Task: estimate the DFT-PBEsol result for FeCu2In4 (I4/mmm) (remark: not the ground state).
Answer: transverse speed of sound in a polycrystal 2.078 km/s and elastic Debye temperature 266.2 K

Q: What does MS2 give for TiNb2Ru (F-43m) (at 9 GPa)?
A: The volume is 15.4 Å³/atom.

Q: What does PET-OMat-S (machine-learned potential) give for HfSiGe2O8 (P2/m)?
A: The volume is 10.0 Å³/atom.

Q: What does DFT-PBEsol give for CaCdAl8O14 (C2) (uniaxially strained by +1.5% along [010], zero transverse strain)?
A: The lowest optical phonon at the zone centre (negative if imaginary) is 56.47 cm⁻¹, the mean electronic relative permittivity is 2.986 and the long-wavelength refractive index (mean over directions) is 1.728.

Task: estimate the BEEF-vdW result for Heusler HfPd2Sn (Fm-3m).
Answer: volume 18.2 Å³/atom

Task: estimate the DFT-PBEsol result for ZrIn2Al (I-4m2).
Answer: elastic constant C13 47.39 GPa, elastic constant C33 170.4 GPa, elastic constant C44 62.93 GPa, Poisson's ratio (Hill average) 0.228, longitudinal speed of sound in a polycrystal 5.011 km/s and transverse speed of sound in a polycrystal 2.973 km/s

Task: estimate the DFT-HSE06 result for B3PSb2 (P3m1).
Answer: calculated smallest direct gap 1.708 eV

Q: What does DFT-PBEsol give for ordered Cu2ZnSiSe3.5S0.5 (Pm) (remark: doubtful)?
A: The static permittivity is 11.4.

Task: estimate the WC result for Sn2ReMoS8 (P3m1).
Answer: density of states within about 0.4 eV of the Fermi level 0.232 states/eV per atom

Task: estimate the DFT-r2SCAN result for MgZrCu4 (F-43m).
Answer: volume 14.3 Å³/atom

Task: estimate the N12 result for PtMnTe4 (P2/m) (remark: not the ground state).
Answer: density of states within about 0.2 eV of the Fermi level 0.620 states/eV per atom, spin polarisation near the Fermi level -20.74 % and largest spin moment on one atom 2.985 μB

Q: What does AM05 give for NbCd3 (Pm-3m)?
A: The density of states within about 0.2 eV of the Fermi level is 0.442 states/eV per atom and the mean Fermi velocity is 4.613 10⁵ m/s.

Q: What does PET-OMat-S (machine-learned potential) give for Cu2CdGeS3Se (Cm)?
A: The shear modulus (Hill average) is 25.39 GPa, the Young's modulus (Hill average) is 67.37 GPa, the highest zone-centre vibration of the computed cell is 339.6 cm⁻¹, the Poisson's ratio (Hill average) is 0.327, the longitudinal speed of sound in a polycrystal is 4.537 km/s and the transverse speed of sound in a polycrystal is 2.302 km/s.

Q: What does vdW-DF-C09 give for Mg3Se2Te (I-4m2)?
A: The hole mass (harmonic mean over directions) is 0.764 m_e.

Task: estimate the DFT-r2SCAN result for tialite (aluminum titanate) (+2% axial strain in the [001] direction).
Answer: static permittivity 17.8

Q: What does r2SCAN+D3(BJ) give for lithium niobate (LiNbO3) (P-1)?
A: The mean electronic relative permittivity is 3.953 and the long-wavelength refractive index (mean over directions) is 1.988.
As measured, LiNbO3 (R3c) has an electronic permittivity of 4.5 (single crystal, at 1060 nm, square of refractive index at 1.06 um) and a refractive index of 2.2 (average index).

Task: estimate the DFT-PBEsol result for CsClF2 (C2/m) (remark: doubtful).
Answer: hole mass (harmonic mean over directions) 5.421 m_e

Q: What does MACE-MPA-0+D3(BJ) (machine-learned potential) give for Ba3GeSe5 (I4/mcm)?
A: The energy of formation is -1.51 eV/atom.

Task: estimate the DFT-PBEsol result for InGa2As3 (Pmm2).
Answer: energy of formation -0.26 eV/atom

Task: estimate the TASK result for Ti3SSe5 (P3m1) (at 2 GPa).
Answer: calculated band gap 0.00 eV

Q: What does HSE06+D3(BJ) give for TiPt2S2Se4 (P3m1)?
A: The elastic constant C33 is 49.17 GPa, the elastic constant C44 is 33.15 GPa and the Poisson's ratio (Hill average) is 0.227.

Task: estimate the DFT-HSE06 result for Ga4AlP4As (I-4m2).
Answer: energy of formation -0.55 eV/atom

Task: estimate the WC result for SrIn4Bi2 (C2/m).
Answer: volume 28.9 Å³/atom

Task: estimate the DFT-HSE06 result for Ga2AlB2N5 (R3m).
Answer: calculated smallest direct gap 4.358 eV and hole mass (harmonic mean over directions) 0.715 m_e